Simulation summary

polar orthorhombic Hf₀.₅Zr₀.₅O₂ (space group Pca2_1) with 6.25% of the cations replaced by Y and 6.25% by Ta, stress-free cell, one SQS of composition Hf₁₄Zr₁₄Y₂Ta₂O₆₄, uniform +P to -P reversal, polar ↔ spacer layers | r2SCAN+rVV10 | mean anion shift relative to the cation sublattice: 0.570 angstrom | effective charge of an anion over its travel: -1.96 e
AlN in P6₃mc, ordered alloy formed by replacing 1 out of every 8 N atoms with C, wurtzite structure, neutral Al8N7C cell of symmetry Cm, in shear on (10-10) along [-12-10], other stresses relaxed | r²SCAN (remark: the cell distorts with no load, and only one orientation of that was followed) | length of the most stretched Al–N bond at 17.5% shear strain: 1.947 angstrom | length of the most stretched Al–N bond at 21% shear strain: 1.957 angstrom | length of the most stretched Al–N bond at 22.8% shear strain: 1.961 angstrom | length of the most stretched Al–N bond at 24.5% shear strain: 1.966 angstrom
Ga₂O₃ with an amorphous structure, O atom (bonded to 4 Ga; 2.67 Å from the defect) at an O vacancy holding one H (charge +1; as H on metal; the missing O was bonded to 3 Ga; nearest metals Ga at 1.7 Å, Ga at 2.0 Å, Ga at 2.0 Å, Ga at 2.9 Å and Ga at 3.1 Å) | LAK on r2SCAN geometries (remark: such values missed their lab check; a learned potential made the glass) | nuclear quadrupole coupling constant C_Q of ¹⁷O: 3.51 MHz
Si₃Ge (P-4m2) with a substitutional Al concentration of 3.8×10²⁰/cm³ (1.04% of Si lattice sites), ordered alloy, periodic array of neutral dopants, site beside 2 Si and 2 Ge, at the undoped r2SCAN lattice, site symmetry mm2, no spin-orbit coupling | r²SCAN (remark: the same calculation in HSE06 missed its lab check; another form is close in energy, and other methods may prefer it) | rigid-band m*_opt of the dopant-free host at matched hole concentration: 0.324 m₀ | unscreened plasmon energy of the undoped host at matched hole density in the rigid-band approximation (RBA): 1.27 eV